Computed values

## the aqueous oxidation of the Si-Si bond of SiH(SiH3)F-SiH3 (a cluster model of silicon) by ClO⁻, 3 further explicit waters, etchant at 1 mol/L, multistep oxidation
ωB97M-V/SMD//B3LYP-D4 results
remark: this method missed its lab check; no saddle was found, so a constrained structure stands in for it
relative Gibbs energy of TS1 (Si-O formation, 25 °C, separated reactants taken as zero): 34.5 kJ mol⁻¹

## the aqueous cleavage of the Si-O bond of Si(OSiH3)F2-OSiH3 (a cluster model of SiO2) by HF2⁻, 4 further explicit waters, etchant at 1 mol/L, associative path
ωB97M-V/SMD//B3LYP-D4 results
remark: this method missed its lab check; in ωB97M-V/SMD it lies below a neighboring minimum, so is no barrier from that side
relative Gibbs energy of TS1 (Si-F formation, 25 °C, separated reactants taken as zero): 24.2 kJ mol⁻¹
G_rel of the 3rd TS (H transfer, T = 25 °C, zero at separated reactants): -10.4 kJ mol⁻¹

## the aqueous oxidation of the Si-Si bond of SiH2(SiH3)-SiH3 (a cluster model of silicon) by H2O2, 4 further explicit waters, etchant at 1 mol/L, multistep oxidation
ωB97M-V/C-PCM//B3LYP-D4 results
remark: this method missed its lab check; in ωB97M-V/SMD it lies below a neighboring minimum, so is no barrier from that side
Gibbs free energy of the first transition state (Si-O bond formation and 2 H transfers) relative to the separated reactants at 25 °C: 102.0 kJ mol⁻¹

## Si-Si scission by NH2O⁻(aq) (Si model cluster: SiH(SiH3)F-SiH3), 3 extra explicit H2O, [etchant] = 1 M, associative pathway
ωB97M-V/C-PCM//B3LYP-D4 results
remark: this method missed its lab check; no saddle was found, so a constrained structure stands in for it
relative Gibbs energy of TS1 (Si-O formation, 25 °C, separated reactants taken as zero): 33.4 kJ mol⁻¹
ΔG‡ of TS2 (Si–Si scission, 25 °C) measured from the separated reactants: -5.0 kJ mol⁻¹

## F⁻-mediated splitting of Ga(OH)2(H2O)-NHGa(OH)2(H2O) (GaN model cluster) at its Ga–N bond under aqueous conditions, extra explicit waters: 3, etchant: 1 M, path: new group binds to the metal first
LC-ωPBE-D3(BJ)/SMD//B3LYP-D4 results
remark: this method missed its lab check; includes the metal's uptake of water; the metal may hold too few waters; forms with a further bridge, which can be much lower, were left out
relative Gibbs energy of TS1 (Ga-F formation, 25 °C, separated reactants taken as zero): 23.3 kJ mol⁻¹

## pure-water hydrolysis of Si-O in Si(CH2OH)(OH)2-OSiH3, a cluster model of a low-κ film or a silane monolayer, associative route in pure H₂O, 3 explicit waters in addition to the reactants
r2SCAN-D4/SMD//B3LYP-D4 results
remark: this method missed its lab check; in ωB97M-V/SMD it lies below a neighboring minimum, so is no barrier from that side
Gibbs free energy of the first transition state (Si-O bond formation and 2 H transfers) relative to the separated reactants at 25 °C: 58.9 kJ mol⁻¹
free-energy change from the separated reactants to the second transition state (Si–O bond scission accompanied by hydrogen transfer) at 25 °C: 64.5 kJ mol⁻¹

## the aqueous cleavage of the Si-C bond of SiF3-CH2OH (a cluster model of a low-k film, as made or after a plasma) by F⁻, 3 further explicit waters, etchant at 1 mol/L, associative path
ωB97M-V/C-PCM//B3LYP-D4 results
remark: this method missed its lab check; no saddle was found, so a constrained structure stands in for it
relative Gibbs energy of TS1 (Si-F formation, 25 °C, separated reactants taken as zero): 27.4 kJ mol⁻¹

## H2O2-induced oxidation in water of the Si–Ge linkage in a Si(GeH3)(SiH3)(OH)–GeH3 cluster representing SiGe, multistep oxidation in 1 M etchant with 3 extra explicit solvent waters
ωB97M-V/SMD//B3LYP-D4 results
remark: this method missed its lab check; in ωB97M-V/SMD it lies below a neighboring minimum, so is no barrier from that side
Gibbs free energy of the first transition state (Si-O bond formation and H transfer) relative to the separated reactants at 25 °C: 71.7 kJ mol⁻¹

## the aqueous cleavage of the Ge-Ge bond of GeH2(GeH3)-GeH3 (a cluster model of germanium) by HF2⁻, 6 further explicit waters, etchant at 1 mol/L, direct path with no adduct
r2SCAN-D4/SMD//B3LYP-D4 results
remark: this method missed its lab check; no saddle was found, so a constrained structure stands in for it
Gibbs energy of the first transition state relative to the separated reactants, Ge-F forms, Ge-Ge breaks and 2 H transfers, 25 °C: 153.9 kJ mol⁻¹

## attack of HF2⁻, accompanied by NH4⁺, that cleaves the Ge–Si bond of GeH(OH)2-SiH3 (a molecular model of SiGe) in water, associative reaction path, 1 M etchant as a preformed complex, 3 added explicit waters
ωB97M-V/SMD//B3LYP-D4 results
remark: this method missed its lab check; no saddle was found, so a constrained structure stands in for it
relative Gibbs energy of TS1 (Ge-F formation, 25 °C, separated reactants taken as zero): 55.6 kJ mol⁻¹